DFT results

ordered Hf₀.₅Zr₀.₅O₂ (Cmmm, No. 65), Au at an interstitial site | r²SCAN (remark: this charge state isn't settled) | d_min(Au–O), q = -3 2.35 angstrom | d_min(Au–O), q = -5 2.44 angstrom